Crystal & Symmetry & Theory & Harmonic average of the effective mass of holes over crystal directions [m₀] \\
\hline
hexagonal PbBa2Br3I3 & P-62m, No. 189 & HSE06 hybrid DFT & 0.795 \\